DFT results

Ga$_{2}$AlP$_{2}$As (P3m1), (11$\bar{2}$0)-oriented surface, 7.9 Å thick layer | DFT-LDA | ionization potential (IP): 5.55 eV
cassiterite (SnO$_{2}$), (100)-oriented surface, 4.8 Å thick layer | HSE06 hybrid DFT | ionization potential (IP): 9.21 eV; vs experiment: SnO2 (P42/mnm): ionisation energy = 7.9 eV
AgTlSe (Pnma), (010)-oriented surface, 4.6 Å thick layer | DFT-LDA | ionization potential (IP): 4.18 eV
stishovite (SiO2) (P42/mnm), (100) surface, 6.4 Å film | r2SCAN meta-GGA | ionization potential (IP): 9.12 eV; vs experiment: SiO2 (amorphous): ionisation energy = 9.4 eV
Ga2AlP3 (I-4m2), (100) surface, 7.7 Å film | RPBE | ionization potential (IP): 5.45 eV
W2S3Se (Pm), sheet, 1 layer | PBE+D3(BJ) (remark: doubtful) | ionization potential (IP): 5.28 eV
Sb$_{3}$Ga$_{3}$Se$_{6}$TeS$_{2}$, freestanding sheet | HSE06@PBE (remark: doubtful) | ionization potential (IP): 5.13 eV
ordered PtS$_{0.25}$Se$_{1.75}$, freestanding sheet | DFT (PBE) (remark: doubtful) | ionization potential (IP): 5.71 eV
2H-SiC (P63mc), (11-20) surface, 4.6 Å film, hydrogen-capped | PBE0@PBE | ionization potential (IP): 6.52 eV
half-Heusler TiCoSb, (110)-oriented surface, 12.5 Å thick layer | r2SCAN meta-GGA | ionization potential (IP): 4.42 eV
WMoS$_{2}$Se$_{2}$, bismuth dopant on a selenium site (next to 1 Mo and 2 W) in a sheet, substitution level 1/12 | DFT (PBE) (remark: doubtful) | ionization potential (IP): 5.67 eV
ordered Ga$_{0.5}$Al$_{0.5}$P (R3m), (11$\bar{2}$0)-oriented surface, 3.9 Å thick layer | HSE06@PBE | ionization potential (IP): 6.28 eV
GaSe, tin dopant on a gallium site in a sheet, substitution level 1/18 | HSE06+D3(BJ) | ionization potential (IP): 4.00 eV
CsInTe$_{3}$ (P2$_{1}$/c), (010)-oriented surface, 6.6 Å thick layer | DFT (PBEsol) | ionization potential (IP): 4.50 eV
Rb$_{2}$CaH$_{4}$ (I4/mmm), (001)-oriented surface, 21.9 Å thick layer | DFT (PBEsol) | ionization potential (IP): 4.02 eV
Ge$_{5}$Si (Imm2), (100)-oriented surface, 8.1-Å-thick slab passivated with hydrogen | PW91 | ionization potential (IP): 4.60 eV
RbAgHfTe$_{3}$ (P2$_{1}$/m), (010)-oriented surface, 8.3 Å thick layer | HSEsol | ionization potential (IP): 5.16 eV
InAl$_{2}$As$_{3}$ (I$\bar{4}$m2), (100)-oriented surface, 6.2 Å thick layer | HSE06@PBE | ionization potential (IP): 5.49 eV
Ge3Si2C (Imm2), (100) surface, 3.6 Å film | DFT (PBEsol) | ionization potential (IP): 4.56 eV
ordered Cd$_{0.5}$Zn$_{0.5}$Se (Cm), (010)-oriented surface, 8.3 Å thick layer | PBE0@PBE | ionization potential (IP): 6.79 eV
ZrSnS$_{4}$, freestanding sheet | r²SCAN+rVV10 | ionization potential (IP): 6.94 eV
ordered SnS$_{1.5}$Se$_{0.5}$ (Pm), freestanding sheet, 4L | HSE06 hybrid DFT | ionization potential (IP): 6.86 eV
Al$_{3}$NPAs (P3m1), (11$\bar{2}$0)-oriented surface, 7.3 Å thick layer | LAK | ionization potential (IP): 5.55 eV
gamma-CuBr (F$\bar{4}$3m), (110)-oriented surface, 10.1 Å thick layer | DFT (PBE) | ionization potential (IP): 5.03 eV
GaAl$_{2}$As$_{3}$ (Imm2), (100)-oriented surface, 12.1 Å thick layer | r2SCAN meta-GGA | ionization potential (IP): 5.47 eV
ordered Cd$_{0.5}$Zn$_{0.5}$O, (11$\bar{2}$0)-oriented film, thickness: approx. 8 Å, indexing: ordered cell, substitution: Sn for outermost Cd | DFT (PBEsol) | ionization potential (IP): 5.41 eV
Li$_{2}$SnN$_{2}$ (P$\bar{3}$m1), (10$\bar{1}$1)-oriented surface, 5.0 Å thick layer | DFT (PBEsol) | ionization potential (IP): 3.14 eV
Ca$_{4}$ZnO$_{5}$ (I4/m), (110)-oriented surface, 15.9 Å thick layer | RPBE | ionization potential (IP): 3.03 eV
MoSTe, sheet | DFT (PBE) (remark: doubtful) | ionization potential (IP): 4.32 eV
YNbO$_{4}$ (P2/c), (001)-oriented surface, 7.9 Å thick layer | DFT (PBEsol) | ionization potential (IP): 7.21 eV
ordered Mg$_{0.5}$Cd$_{0.5}$I$_{2}$ (C2/m), freestanding sheet, 4L | rVV10 | ionization potential (IP): 6.28 eV
rutile GeO$_{2}$, (001)-oriented surface, 5.8 Å thick layer | HSE06@PBE | ionization potential (IP): 9.57 eV